DFT results

With DFT-PBE, we obtain for cubic HfW<sub>4</sub>Zr in F-43m a N(E) within ~0.2 eV of E<sub>F</sub> of 0.431 states/eV per atom.